Calculated properties

Calculations on trigonal BaSrPd (P3m1, no. 156) with r²SCAN+rVV10 yield a volume of 41.9 A^3/atom.